Computed values

crystal, symmetry, method, remark, formation energy from the elements [eV per atom]
WSnS2Se2, "P-6m2, #187", PET-OMat-S (machine-learned potential), doubtful: it includes the strain energy of another functional's geometry, -0.25
CoFe3, "P4/mmm, #123", PET-OMat-S (machine-learned potential), -, -0.04
VPtSe2Te2, "P3m1, #156", DFT (LDA), doubtful: it includes the strain energy of another functional's geometry, -0.37
Pb2HfRuO6, "I4mm, #107", DFT (PBE), doubtful: it includes the strain energy of another functional's geometry, -1.79